DFT results

Compound & System & Theory & Result \\
\hline
the reactant complex of the gas-phase abstraction ZnCl2 + SiCl3 → ZnCl + SiCl4 & doublet & ωB97X-D3(BJ) & Zn–Cl separation for the bond that undergoes scission in the reaction 2.13 Å; Zn-Cl Mayer bond order (bond broken by the reaction) 0.97; d(Si–Cl) for the bond formed by the reaction 3.15 Å; Mayer bond order of the Si–Cl bond formed in the reaction 0.11 \\
gaseous ZnCl(NiPr2) & - & PBE0-D3(BJ) & Zn-Cl internuclear separation (center-ligand) 2.080 Å; Zn-N internuclear separation (center-ligand) 1.802 Å; IAO charge on the central Zn 1.33 e; net Bader charge on the Zn center 1.07 e \\
product complex of the gas-phase ligand exchange ZnCl2 + Zn(C2H5)2 → Zn(C2H5)Cl + Zn(C2H5)Cl & singlet & ωB97X-D3(BJ) & d(Zn–Cl) for the bond formed by the reaction 2.30 Å; Mayer bond order of the Zn–Cl bond formed in the reaction 0.57 \\
TS of the ligand exchange WOCl$_4$(g) + Zn(C$_2$H$_5$)$_2$(g) → WO(C$_2$H$_5$)Cl$_3$(g) + Zn(C$_2$H$_5$)Cl(g) & singlet path & ωB97X-V & r_Zn–Cl (forming bond) 2.45 Å; Mayer bond order (MBO) of the Zn–Cl bond being formed 0.38 \\
gaseous ZnCl2(CO) & name: carbonyldichlorozinc & ωB97X-D3(BJ) & Zn(center)–Cl(ligand) distance 2.109 Å; Zn–C separation 2.499 Å; smallest angle subtended at zinc by its carbon and chlorine neighbours 98 degrees; largest C–Zn–Cl bond angle 99 degrees; Cl-Zn-Cl bond angle 164 degrees \\
gaseous ZnCl2(OH2) & name: aquadichlorozinc & ωB97X-D3(BJ) & Zn(center)–Cl(ligand) distance 2.126 Å; Zn–O separation 2.137 Å; Cl-Zn-Cl bond angle 158 degrees; θ(Cl–Zn–O) 101 degrees \\
gaseous ZnCl(OAc) & name: (acetato)chlorozinc & ωB97X-D3(BJ) & Zn–Cl separation 2.102 Å; Zn(center)–O(ligand) distance 2.017 Å; θ(Cl–Zn–O) 147 degrees; O-Zn-O bond angle 66 degrees \\
exit-channel complex of the gas-phase ZnCl$_2$ + AlH(CH$_3$)$_2$ → ZnHCl + Al(CH$_3$)$_2$Cl ligand exchange & singlet & ωB97X-D3(BJ) & Zn–Cl separation for the bond that undergoes scission in the reaction 2.31 Å; Zn-Cl Mayer bond order (bond broken by the reaction) 0.59; Al–H separation for the bond that undergoes scission in the reaction 4.73 Å; Al-H Mayer bond order (bond broken by the reaction) 0.00; d(Zn–H) for the bond formed by the reaction 1.54 Å; Mayer bond order of the Zn–H bond formed in the reaction 0.97 \\
gaseous ZnCl(dmp) & name: chloro(3-dimethylaminopropyl)zinc & ωB97X-D3(BJ) & Zn–Cl separation 2.152 Å; Zn(center)–C(ligand) distance 1.971 Å; Zn–N separation 2.198 Å; θ(C–Zn–Cl) 165 degrees; θ(C–Zn–N) 90 degrees; θ(Cl–Zn–N) 105 degrees \\
exit-channel complex of the gas-phase InCl$_3$ + Zn(C$_2$H$_5$)$_2$ → In(C$_2$H$_5$)Cl$_2$ + Zn(C$_2$H$_5$)Cl ligand exchange & singlet & ωB97X-D3(BJ) & d(Zn–Cl) for the bond formed by the reaction 2.31 Å; Mayer bond order of the Zn–Cl bond formed in the reaction 0.59 \\
the transition state of the gas-phase ligand exchange SnCl4 + Zn(C2H5)2 → Sn(C2H5)Cl3 + Zn(C2H5)Cl & singlet path & ωB97X-D3(BJ) & r_Zn–Cl (forming bond) 2.83 Å; Mayer bond order (MBO) of the Zn–Cl bond being formed 0.14 \\
gaseous [ZnCl(NMe2)]2 & - & PBE0-D3(BJ) & Zn-Cl internuclear separation (center-ligand) 2.120 Å; Zn-N internuclear separation (center-ligand) 2.005 Å; IAO charge on the central Zn 1.36 e; net Bader charge on the Zn center 1.12 e; through-space distance between the two central atoms 2.783 Å \\
gaseous ZnCl⁺ & singlet, cation of: zinc monochloride & ωB97X-D3(BJ) & Zn–Cl separation 2.049 Å \\
the gas-phase ligand exchange ZnCl2 + Al(C2H5)3 → Zn(C2H5)Cl + Al(C2H5)2Cl & - & ωB97X-D3(BJ) & distance between the Zn and Cl atoms of the reacting bond in the first reactant 2.08 Å; Mayer's bond order for the reacting zinc-chlorine bond in the first-listed reactant 1.10; Hirshfeld charge of Zn in the first reactant 0.56 e; length of the aluminum–carbon bond that reacts in the second reactant 1.96 Å; MBO(Al–C) for the reacting bond in the second reactant 1.03; Hirshfeld (stockholder) charge of aluminum in the second reactant 0.57 e \\
gas-phase ligand exchange ZnCl2 + Zn(C2H5)2 → Zn(C2H5)Cl + Zn(C2H5)Cl & - & ωB97X-D3(BJ) & distance between the Zn and Cl atoms of the reacting bond in the first reactant 2.08 Å; Mayer's bond order for the reacting zinc-chlorine bond in the first-listed reactant 1.10; Hirshfeld charge of Zn in the first reactant 0.56 e; length of the zinc–carbon bond that reacts in the second reactant 1.96 Å; MBO(Zn–C) for the reacting bond in the second reactant 0.97; Hirshfeld (stockholder) charge of zinc in the second reactant 0.48 e \\
gaseous [ZnCl(OH)]2 & - & PBE0-D3(BJ) & Zn-Cl internuclear separation (center-ligand) 2.095 Å; Zn-O internuclear separation (center-ligand) 1.920 Å; IAO charge on the central Zn 1.44 e; net Bader charge on the Zn center 1.25 e; through-space distance between the two central atoms 2.929 Å \\
gaseous [ZnClI]2 & - & PBE0-D3(BJ) & Zn-Cl internuclear separation (center-ligand) 2.285 Å; Zn-I internuclear separation (center-ligand) 2.410 Å; IAO charge on the central Zn 1.27 e; net Bader charge on the Zn center 0.99 e; through-space distance between the two central atoms 3.127 Å \\
gaseous ZnCl2(NH2Me) & - & PBE0-D3(BJ) & Zn-Cl internuclear separation (center-ligand) 2.129 Å; Zn-N internuclear separation (center-ligand) 2.100 Å; IAO charge on the central Zn 1.37 e; net Bader charge on the Zn center 1.13 e \\
the gas-phase protolysis ZnCl2 + HN(CH3)2 → Zn(N(CH3)2)Cl + HCl & - & ωB97X-D3(BJ) & distance between the Zn and Cl atoms of the reacting bond in the first reactant 2.08 Å; Mayer's bond order for the reacting zinc-chlorine bond in the first-listed reactant 1.10; Hirshfeld charge of Zn in the first reactant 0.56 e; length of the hydrogen–nitrogen bond that reacts in the second reactant 1.01 Å; MBO(H–N) for the reacting bond in the second reactant 0.98 \\
gaseous ZnCl(NH2)⁻ & doublet, anion of: amidochlorozinc & ωB97X-D3(BJ) & Zn–Cl separation 2.306 Å; Zn–N separation 1.928 Å; θ(Cl–Zn–N) 116 degrees \\
gaseous ZnCl2(NCMe)⁺ & doublet, cation of: (acetonitrile)dichlorozinc & ωB97X-D3(BJ) & Zn(center)–Cl(ligand) distance 2.201 Å; Zn–N separation 1.911 Å; Cl-Zn-Cl bond angle 76 degrees; θ(Cl–Zn–N) 142 degrees \\
exit-channel complex of the gas-phase ZnCl$_2$ + AlH$_3$ → ZnHCl + AlH$_2$Cl ligand exchange & singlet & ωB97X-D3(BJ) & Zn–Cl separation for the bond that undergoes scission in the reaction 3.96 Å; Zn-Cl Mayer bond order (bond broken by the reaction) 0.00; Al–H separation for the bond that undergoes scission in the reaction 4.27 Å; Al-H Mayer bond order (bond broken by the reaction) 0.02; d(Zn–H) for the bond formed by the reaction 1.53 Å; Mayer bond order of the Zn–H bond formed in the reaction 0.97 \\
first-order saddle point for formation of ZnCl and HCl from ZnCl$_2$ and atomic H via gas-phase abstraction & doublet path & ωB97X-D3(BJ) & length of the breaking Zn–Cl bond 2.58 Å; order of the breaking zinc-chlorine bond from Mayer analysis 0.45; r_H–Cl (forming bond) 1.56 Å; Mayer bond order (MBO) of the H–Cl bond being formed 0.47 \\
gas-phase HfCl$_4$···Zn(C$_2$H$_5$)$_2$ adduct formed prior to ligand exchange to Hf(C$_2$H$_5$)Cl$_3$ and Zn(C$_2$H$_5$)Cl & singlet & ωB97X-D3(BJ) & d(Zn–Cl) for the bond formed by the reaction 2.73 Å; Mayer bond order of the Zn–Cl bond formed in the reaction 0.19 \\